{"formula": "NaCl-type americium phosphide(110) slab", "case": "6.0 Å thick film", "xc": "DFT-HSE06", "net magnetic moment μ [μ_B/atom]": 3.01}